Computed values

InGaZnO₄ in a low-density amorphous state at 5.53 g/cm³, Zn atom (bonded to 3 O; 3.27 Å from the defect) at an O vacancy (charge 0; the missing O was bonded to 1 Ga and 3 Zn; nearest metals Zn at 1.7 Å, Ga at 1.8 Å, Zn at 2.2 Å, Zn at 3.3 Å and Zn at 3.5 Å) | LAK on r2SCAN geometries (remark: such values missed their lab check; a learned potential made the glass) | quadrupole coupling C_Q of ⁶⁷Zn 50.4 MHz